Simulation summary

Q: What does DFT-r2SCAN give for trigonal Ta<sub>2</sub>BS<sub>2</sub> (P-3m1)?
A: The ρ<sub>calc</sub> is 8.47 g/cc, the energy relative to the most stable decomposition products is 45 meV per atom, the atomization energy per atom is 6.66 eV per atom and the total density of states (TDOS) at E<sub>F</sub> is 0.26 per eV per atom.

Q: What does r2SCAN+rVV10 give for CuBO2 (R-3m)?
A: The ρ<sub>calc</sub> is 5.92 g/cc, the energy relative to the most stable decomposition products is 684 meV per atom and the atomization energy per atom is 5.21 eV per atom.

Task: estimate the DFT-PBE result for Ir2DyB2 (Fddd).
Answer: ρ<sub>calc</sub> 12.85 g/cc and total density of states (TDOS) at E<sub>F</sub> 0.46 per eV per atom

Q: What does DFT-r2SCAN give for monoclinic AgP<sub>4</sub>Br (P2<sub>1</sub>)?
A: The ρ<sub>calc</sub> is 3.75 g/cc and the atomization energy per atom is 3.11 eV per atom.

Q: What does DFT-r2SCAN give for tetragonal Y<sub>2</sub>Zn<sub>2</sub>In (P4/mbm)?
A: The ρ<sub>calc</sub> is 6.20 g/cc, the energy relative to the most stable decomposition products is 3 meV per atom, the atomization energy per atom is 3.23 eV per atom and the total density of states (TDOS) at E<sub>F</sub> is 0.69 per eV per atom.

Q: What does DFT-r2SCAN give for Tl4HgTe3 (I4/mcm)?
A: The ρ<sub>calc</sub> is 9.21 g/cc, the energy relative to the most stable decomposition products is 45 meV per atom, the atomization energy per atom is 2.22 eV per atom and the total density of states (TDOS) at E<sub>F</sub> is 0.265 per eV per atom.

Task: estimate the r2SCAN+rVV10 result for Fr2Se2 (P-62m).
Answer: ρ<sub>calc</sub> 5.53 g/cc and energy relative to the most stable decomposition products 24 meV per atom

Q: What does r2SCAN+U give for Li4CoFe3O8 (Pm)?
A: The ρ<sub>calc</sub> is 3.64 g/cc and the energy relative to the most stable decomposition products is 50 meV per atom.